Computed values

[PBEsol] SbSe2, Te substituting for Se (3-fold site) in a sheet, 1 in 48: ionisation energy = 5.0 eV
[HISS+SOC] Pb5CdS6 (P-3m1), (10-10)-oriented surface, 3.6-Å-thick slab: ionisation energy = 5.2 eV
[HSE06] GeO (Pmn2_1), two-dimensional crystal, 2-layer-thick film: ionisation energy = 5.7 eV
[r2SCAN] Ga3AlAs2Sb2 (Cm), (0 1 0)-oriented surface, 4.2-Å-thick slab: ionisation energy = 5.4 eV
[N12-SX] InAl2NAs2 (P3m1), (11-20)-oriented surface, 9.6-Å-thick slab: ionisation energy = 5.5 eV
[r2SCAN] Sr2ZrSnO6 (P21/c), (010) surface, 8.7 Å film: ionisation energy = 6.1 eV
[r2SCAN] LiInS2 (Pna21), (100) surface, 6.9 Å film: ionisation energy = 6.2 eV
[HSE06] BaScAgS2Se (Cmcm), (1 1 0)-oriented surface, 7.7-Å-thick slab: ionisation energy = 5.1 eV
[HSE12s] CdAlSbSe (R3m), (11-20)-oriented surface, 19.5-Å-thick slab: ionisation energy = 5.5 eV
[HLE17] K2CuCoH6 (P-3m1), (11-20)-oriented surface, 8.3-Å-thick slab: ionisation energy = 4.6 eV
[optB86b-vdW] CaBiO2I (I4mm), (100) surface, 4.0 Å film: ionisation energy = 5.6 eV
[HSE06+D3] SiBiTe3 (R-3), sheet, 2 layers: ionisation energy = 5.5 eV